an O vacancy holding one H in amorphous InGaZnO4, charge +1, with H bonded to Ga at 1.63 Å, In at 2.13 Å, and 2.70 Å from the nearest O; r²SCAN (remark: a learned potential made the glass; this method's wavenumbers just missed their lab check); highest harmonic wavenumber of H: 1639 cm-1; Bader charge of H: -0.46 e